DFT results

Ga5Cu (I4/mcm, no. 140), V_Ga^0 (10-fold site), 24-atom supercell, Cu-rich conditions
functional: DFT (r2SCAN)
defect formation energy: -0.07 eV

Sn4HfS3Se7 (P3m1, no. 156), S_Se^0 (site 3 of 7), 45-atom supercell, referenced to the pure elements
functional: rVV10
defect formation energy: -0.33 eV

Pb6MgS7 (P-1, no. 2), V_S^0 (site 2 of 4), 28-atom supercell, referenced to the pure elements
functional: MACE-MPA-0 (machine-learned potential)
defect formation energy: 1.91 eV

GaAl3As2Sb2 (R3m), neutral Sb-on-As antisite (next to 4 Al), 32-atom cell, from the pure elements
functional: PET-OMat-S (machine-learned potential)
defect formation energy: 0.59 eV